First-principles data

Calculations on Rb replacing Ba (site 1 of 2) in Ba₄GaTaO₈ in Cmmm (25% Rb) with DFT-r2SCAN yield a net spin magnetic moment per cell of 1 Bohr magnetons and a maximum spin magnetic moment on a single atom of 0.524 Bohr magnetons.